DFT results

Compound	System	Theory	Zero-point energy correction [eV]	ω_min (harmonic) [cm^-1]	Maximum harmonic wavenumber ν̃_max [cm^-1]
gaseous SnCl2(NH3)	name: amminedichlorotin	ωB97X-D3(BJ)	1.100	20	3625